When NaBBr4 in Cmcm is calculated with HSE06@PBE, the calculated minimum direct band gap is 5.757 eV.
We ran HSE06@PBE on Cd5ZnS3Se3 in P3m1 (-0.75% biaxial strain in the (10-10) plane) and found that its calculated minimum direct band gap is 1.524 eV.
When BaTiO3 (P4mm) is measured, the smallest direct gap is 3.05 eV (298 K, optical absorption). We ran HSE06 hybrid DFT on rhombohedral BaTiO3 in R3m and found that its calculated minimum direct band gap is 4.119 eV.
We ran HSE06 hybrid DFT on Ba3Mg4Zn2Sb6 in P31m (-2.4% uniaxial strain along [11-20]) and found that its calculated minimum direct band gap is 1.221 eV, its directional harmonic mean hole mass ⟨1/m$_{h}$*⟩⁻¹ is 0.213 m₀, its E(ε) − E(0) is 3.742 meV/atom and its σ$_{uniaxial}$ (tensile > 0) is -1.561 GPa.
We ran evGW0@PBEsol on SnH$_{4}$ in C2/c and found that its calculated minimum direct band gap is 8.106 eV.
We ran MS2 on Sn$_{2}$TiS$_{6}$ in P-31m and found that its calculated minimum direct band gap is 0.626 eV.
When In$_{2}$Sc$_{3}$LuF$_{14}$ in Imm2 is calculated with HSE06 hybrid DFT, the calculated minimum direct band gap is 5.056 eV and the median energy of optical excitations is 10.23 eV.
When ZnCu2SiS4 (wurtz-stannite, Pmn21) is measured, the smallest direct gap is 3.48 eV (single crystal, E parallel to c, extrapolated to 0 K, piezoreflectance). We ran DD-r2SCANH on stannite ZnCu$_{2}$SiS$_{4}$ and found that its calculated minimum direct band gap is 2.632 eV and its median energy of optical excitations is 7.204 eV.
We ran DFT-LDA on S in C2/c and found that its calculated minimum direct band gap is 1.866 eV.
We ran M11 on ordered BaGeAs$_{0.5}$P$_{1.5}$ in C2 (+0.8% uniaxial deformation along [001]) and found that its calculated minimum direct band gap is 5.126 eV.
When Ag$_{2}$SrC$_{2}$O$_{6}$ in P-3 is calculated with MGGAC, the calculated minimum direct band gap is 3.509 eV.
When HgLi$_{2}$GeTe$_{2}$S$_{2}$ in C2 is calculated with M06, the calculated minimum direct band gap is 2.745 eV.
When C$_{2}$H$_{9}$N$_{4}$O$_{4}$As in Cc is calculated with r2SCAN+rVV10, the calculated minimum direct band gap is 5.372 eV.
When CCl$_{3}$F$_{3}$Ge in C2/m (with the lattice vectors of CCl$_{3}$F$_{3}$Si) is calculated with B3PW91, the calculated minimum direct band gap is 6.705 eV.
Experimentally, Bi2S3 (Pnma) has a smallest direct gap of 1.7 eV (electrodeposited film). We ran HSE06 hybrid DFT on Bi$_{2}$S$_{3}$ in Pccn (ε$_{biax}$ = +2.4% in the (001) plane, all other strains zero) and found that its calculated minimum direct band gap is 2.560 eV.
When ordered Mg$_{0.5}$Zn$_{0.5}$S in P3m1 is calculated with HSEsol, the calculated minimum direct band gap is 3.592 eV and the directional harmonic mean hole mass ⟨1/m$_{h}$*⟩⁻¹ is 0.518 m₀.
When CsPbBr3 in I4/mcm is calculated with TPSS, the calculated minimum direct band gap is 2.012 eV.
When Ca2C in Fm-3m is calculated with M05-2X, the calculated minimum direct band gap is 3.163 eV.
When C3H6N8 in P-1 (at 2 GPa) is calculated with DSH, the calculated minimum direct band gap is 6.834 eV.
We ran MGGAC on C$_{4}$H$_{6}$N$_{2}$S$_{2}$Sn in Pmmn and found that its calculated minimum direct band gap is 4.700 eV.
When ZrCa$_{2}$O$_{4}$ in I4/mmm is calculated with HSE06 hybrid DFT, the calculated minimum direct band gap is 5.040 eV.
When RhC$_{6}$N$_{6}$H$_{3}$ in P-31m (+2.4% (0001) biaxial strain) is calculated with HSE06 hybrid DFT, the calculated minimum direct band gap is 7.089 eV, the directional harmonic mean hole mass ⟨1/m$_{h}$*⟩⁻¹ is 3.123 m₀, the E(ε) − E(0) is 0.972 meV/atom and the average in-plane stress (tensile positive) is 0.478 GPa.
When PbSr$_{2}$B$_{3}$P$_{3}$O$_{15}$ in C2 (+1% uniaxial deformation along [100]) is calculated with HSE06 hybrid DFT, the calculated minimum direct band gap is 6.863 eV.
When SnTi$_{2}$HfS$_{8}$ in P3m1 is calculated with HSE06+D3, the calculated minimum direct band gap is 1.337 eV and the directional harmonic mean hole mass ⟨1/m$_{h}$*⟩⁻¹ is 0.293 m₀.